## GaSc3Mg2O8 in Cm, N_O (site 5 of 8), site fraction 1/16
MS1 results
net magnetic moment of the simulation cell (spin only): 1 μB
largest local magnetic moment (spin contribution): 0.535 μB